Crystal  Space group  System  Functional  Remark  E$_{surf}$ [J m⁻²]
(10-10) hexagonal Hf$_{2}$MgN$_{4}$Ti surface  No. 187  -  DFT (r2SCAN)  -  1.95
(0001) trigonal AlC$_{2}$NSi$_{2}$ surface  No. 156  -  DFT (r2SCAN)  may be polar  3.79
Au7Cd  I4/mmm  (114) surface  DFT (r2SCAN)  -  0.85
(01-14) trigonal Hf$_{2}$Hg$_{2}$N surface  No. 164  -  DFT (r2SCAN)  -  1.29